Simulation summary

Task: estimate the r²SCAN result for NaTaN2 (R-3m, no. 166).
Answer: bulk modulus 148 GPa

Q: What does r²SCAN give for LaIrIn2 (Cmcm, no. 63)?
A: The bulk modulus is 90 GPa.

Task: estimate the r²SCAN result for CuInCr4Te8 (F-43m).
Answer: bulk modulus 55 GPa

Task: estimate the r²SCAN result for Li3NbS4 (P-43m, no. 215).
Answer: bulk modulus 12 GPa

Task: estimate the r²SCAN result for Sc2WC2 (C2/m, no. 12).
Answer: bulk modulus 156 GPa

Q: What does r²SCAN give for CuCoBr4 (I-4, no. 82)?
A: The bulk modulus is 10 GPa.

Q: What does r2SCAN+rVV10 give for GaAl3Sb4 (P-43m, no. 215)?
A: The bulk modulus is 57 GPa.

Q: What does r²SCAN give for Na3BeAlSi2O8 (P21212, no. 18)?
A: The bulk modulus is 80 GPa.